First-principles data

Mg3Ta gate on amorphous HfSiO4 by r²SCAN with HSE06 band edges (remark: a learned potential made the glass; doubtful) → p-type SBH 5.13 eV